Simulation summary

a-InGaZnO4 obtained at a quenching rate of 270 K ps⁻¹, Ga atom (bonded to 4 O; 3.18 Å from the defect) at interstitial H (charge +1; as a hydroxyl; nearest metals Zn at 2.6 Å, Ga at 2.7 Å, In at 2.7 Å, Zn at 2.7 Å and Zn at 2.8 Å) by r2SCAN (remark: not checked against measurements; a learned potential made the glass; without the cell's charged background, about 0.2 eV higher per unit of positive charge; with the core hole its sign may differ) => initial-state chemical shift of the Ga 1s binding energy from its mean in the defect-free film 0.05 eV, defect-induced initial-state shift in the Ga 1s binding energy of the same atom 0.18 eV
amorphous Ga2O3, Ga atom (bonded to 5 O; to 4 O without the defect; 2.93 Å from the defect) at interstitial H (charge -1; as a hydroxyl; nearest metals Ga at 2.3 Å, Ga at 2.5 Å, Ga at 2.6 Å, Ga at 2.9 Å and Ga at 3.2 Å) by r2SCAN (remark: not checked against measurements; a learned potential made the glass; metals trap two of the electrons, and in HSE06 such forms are almost never as stable as charge +1; includes a lasting rearrangement of the glass; without the cell's charged background, about 0.2 eV higher per unit of positive charge; with the core hole its sign may differ) => initial-state chemical shift of the Ga 1s binding energy from its mean in the defect-free film -0.38 eV, defect-induced initial-state shift in the Ga 1s binding energy of the same atom -0.61 eV